{"formula": "francium terbium telluride FrTbTe₂", "sg": "R-3m, No. 166", "xc": "DFT-HSE06", "remark": "4f levels left out", "calculated least direct gap [eV]": 2.36, "calculated band gap with spin-orbit coupling [eV]": 1.55, "calculated least direct gap with spin-orbit coupling [eV]": 2.04}
{"formula": "barium gold phosphide Ba₆AuP₃", "sg": "P2₁/m, No. 11", "xc": "DFT-HSE06", "calculated least direct gap [eV]": 0.31, "calculated band gap with spin-orbit coupling [eV]": 0.27, "calculated least direct gap with spin-orbit coupling [eV]": 0.36}
{"formula": "lithium holmium zirconium sulfide LiHoZrS₄", "sg": "Imma, No. 74", "xc": "DFT-HSE06", "remark": "4f levels left out", "calculated least direct gap [eV]": 2.02}
{"formula": "stibnite S₃Sb₂", "experimental value": "smallest direct gap = 1.72 eV (single crystal, direct, optical absorption), band gap = 1.62 eV", "xc": "GW (G0W0 from r2SCAN)", "calculated least direct gap [eV]": 2.05, "quasiparticle weight at valence top": 0.76, "quasiparticle weight at conduction bottom": 0.78, "calculated band gap with spin-orbit coupling [eV]": 1.86, "calculated least direct gap with spin-orbit coupling [eV]": 1.93}
{"formula": "LiAcNH", "sg": "P4/nmm", "xc": "DFT-HSE06", "calculated least direct gap [eV]": 1.85, "calculated band gap with spin-orbit coupling [eV]": 1.20, "calculated least direct gap with spin-orbit coupling [eV]": 1.60}
{"formula": "lithium beryllium oxide Li₆BeO₄", "sg": "P6₃mc, No. 186", "xc": "DFT-HSE06", "calculated least direct gap [eV]": 6.79, "calculated band gap with spin-orbit coupling [eV]": 6.79}
{"formula": "OTeZr", "sg": "P4/nmm, No. 129", "xc": "DFT-HSE06", "calculated least direct gap [eV]": 1.50, "calculated band gap with spin-orbit coupling [eV]": 1.02, "calculated least direct gap with spin-orbit coupling [eV]": 1.22}
{"formula": "C14H19NO3", "sg": "P21", "xc": "DFT-HSE06", "calculated least direct gap [eV]": 5.62, "calculated band gap with spin-orbit coupling [eV]": 5.60}
{"formula": "SrCa2SbN", "sg": "P4/mmm", "xc": "DFT-HSE06", "calculated least direct gap [eV]": 0.95, "calculated band gap with spin-orbit coupling [eV]": 0.86, "calculated least direct gap with spin-orbit coupling [eV]": 0.86}
{"formula": "magnesium neptunium oxide MgNpO₄", "sg": "Cmmm, No. 65", "xc": "r2SCAN+U", "calculated least direct gap [eV]": 1.92, "calculated band gap with spin-orbit coupling [eV]": 1.58}
{"formula": "mercury cadmium sulfide HgCdS₂", "sg": "Pnma, No. 62", "xc": "DFT-HSE06", "calculated least direct gap [eV]": 0.90, "calculated band gap with spin-orbit coupling [eV]": 0.90, "calculated least direct gap with spin-orbit coupling [eV]": 0.90}
{"formula": "C₃₄H₃₂N₄O₈Zn₂", "sg": "P-1, No. 2", "xc": "DFT-HSE06", "calculated least direct gap [eV]": 4.23, "calculated band gap with spin-orbit coupling [eV]": 4.21}
{"formula": "CsGdO₈S₂", "sg": "P-3, No. 147", "xc": "DFT-HSE06", "calculated least direct gap [eV]": 7.39}
{"formula": "Li3Tb2ErSe6", "sg": "C2/m", "xc": "DFT-HSE06", "remark": "4f levels left out", "calculated least direct gap [eV]": 2.94}
{"formula": "Sr3In2O5F2", "sg": "I4/mmm", "xc": "DFT-HSE06", "calculated least direct gap [eV]": 4.56, "calculated band gap with spin-orbit coupling [eV]": 3.22}
{"formula": "CaRuO4", "sg": "Pbcn", "xc": "DFT-HSE06", "calculated least direct gap [eV]": 2.16}